Formula & Symmetry & Theory & Volume [Å³ per atom] \\
\hline
In3 Pd1 Rh2 Y3 & P-62m, #189 & DFT-r2SCAN & 21.3 \\
Hf1 N5 Ta2 Ti2 & R-3m, #166 & DFT-r2SCAN & 10.4 \\